First-principles data

[HSE12s] RuCo3 in #187: density of states within about 0.2 eV of the Fermi level = 0.508 states/eV per atom, spin polarisation near the Fermi level = -55.30 %, largest spin moment on one atom = 2.306 μB
[r2SCAN] V2TaC2 in #15: formation energy = -0.62 eV/atom
[r2SCAN] RbCrS2 in C2/c: net magnetic moment = 0.00 μB/atom
[PBEsol] Cr4C3O in Cmmm: formation energy = -0.25 eV/atom
[MACE-MPA-0 (machine-learned potential)] Sc2Pt9Ga in #123: lowest optical phonon at the zone centre (negative if imaginary) = 55.00 cm⁻¹
[PBEsol0] PbGe3Te4 in #160, at 1 GPa: computed smallest direct gap = 1.711 eV, median energy of the optical transitions = 3.199 eV
[r2SCAN] MnAu4Mg3 in #139, +2.25% biaxial strain in the (001) plane: net magnetic moment = 0.55 μB/atom
[r2SCAN+D3(BJ)] MoReSe4 in #11: density of states within about 0.4 eV of the Fermi level = 0.302 states/eV per atom